{"compound": "Cu10SnGe", "space_group": "C2/m", "system": "at 3 GPa", "method": "HSE06", "computed band gap [eV]": 0.00}
{"compound": "BaSrAgBi", "space_group": "No. 216", "system": "(111) in-plane biaxial strain of +1.5%", "method": "HISS", "computed band gap [eV]": 0.25}